C₄H₈N₂OS in P2₁/c by r²SCAN+rVV10 -> electron effective mass me* along the b direction 2.1 m0, electron effective mass at 25° from the normal to the bc plane 2.4 m0, me* at 3° from [101̄] 7.0 m0
indium selenide bromide in C2/m by r²SCAN+rVV10 -> electron effective mass in a direction tilted 12 degrees from the c axis 0.22 m0, electron effective mass me* along the b direction 0.23 m0, electron effective mass at 12° from the normal to the bc plane 0.25 m0
Gd₇Ti₈O₂₆ in P1 by r²SCAN+U -> me* at 8° from [101̄] 15 m0, me* at 17° from [101] 20 m0, effective electron mass at 8° to the b* axis 37 m0
CsAgPmCl₅ in C2/c by r²SCAN+rVV10 -> electron mass 15° off the ab-plane normal 0.52 m0, electron effective mass me* along the b direction 0.85 m0, effective electron mass at 15° to the a direction 1.1 m0